First-principles data

| compound | space group | case | functional | remark | result |
|---|---|---|---|---|---|
| MgCdS₂ | #123 | - | HSEsol | - | calculated minimum direct band gap 2.476 eV |
| Al3AsSb2 | P-4m2 | on the lattice of Ga3AsSb2 | HSE06 hybrid DFT | - | calculated minimum direct band gap 1.399 eV |
| Ti₂N₂O | #69 | - | GGA-PBEsol | doubtful: it relaxed to a cell whose proportions differ from the given one's by over 8% | average volume per atom 14 Å^3/atom |
| InAl3As3Bi | P3m1 | - | HSE06 hybrid DFT | - | calculated minimum direct band gap 0.416 eV |